We ran PBEsol on HSE06 geometries on La on Al's site next to a vacancy of O in α-Al2O3 in R-3c (charge -1, spin 1/2, about C1 symmetry, nucleus: Al with 5 O at 1.85 to 2.08 Å, 2.85 Å from the atom with the most spin) (remark: the isotropic part lacks core polarization) and found that its isotropic ²⁷Al hyperfine coupling a is 226 MHz and its axial ²⁷Al hyperfine coupling b (A∥ = a + 2b) is 8.37 MHz.